Calculated properties

When an O atom (bonded to 3 Hf at 2.12 to 2.18 Å and 1 Ti at 2.25 Å; 5.1 Å from the defect's centre; 2.2 Å into the monoclinic HfO2(010) from the electrode's outer plane) at an O vacancy (4.2 Å into the monoclinic HfO2(010) from the electrode's outer plane) in a stack of monoclinic HfO2(010) between TiN(001) electrodes is calculated with PBEsol ΔSCF on r2SCAN geometries (remark: atoms' shifts narrowly missed their lab check; one small model of the interface; the stack has a lower, rebuilt form; atoms move off their sites), the defect-induced shift in the O 1s binding energy of the same atom is 0.82 eV, the initial-state contribution to the O 1s core-level shift relative to the same atom without the defect is 0.75 eV and the final-state contribution to the O 1s core-level shift relative to the same atom without the defect is 0.07 eV.

We ran r2SCAN+rVV10 on r2SCAN geometries on a-SiO₂ with one OH per six Si and one extra Zn atom (mean of per-cell minimum-energy sites) (remark: not checked against measurements; the glass is a bond-switching model) and found that its charge-state transition level (+2/0) referenced to the VBM is 2.45 eV.